| crystal | space group | case | theory | remark | result |
|---|---|---|---|---|---|
| RuAl | Pm-3m | free-standing 1.05 nm thick (110) film, 5 atomic layers, with 7.9 F atoms/nm² adsorbed in an ordered layer on the top face, 300 K, current along [001] | r²SCAN | not checked against measurements; magnetic here, unlike the bulk, perhaps spuriously; functionals differ widely on its moments | ballistic conductance normalised to width 14.4 G₀/nm; ballistic conductance per unit cross-sectional area 1.06 ×10¹⁵ S/m²; bulk-normalized ballistic conductance per area 0.837; electrical conductivity normalized to the bulk value for the same constant relaxation time 0.645; percentage of ballistic conductance carried by majority-spin electrons 46 %; ballistic conductance ratio G/G_clean (same crystallographic direction) 0.943 |
| SiCH3 adsorbate on IrSi(011) with Si termination, indexed with axes b < a < c | - | - | rev-vdW-DF2 | this method missed its lab check | formation energy E_f with respect to gaseous CH4, SiH4 and H2 -0.89 eV |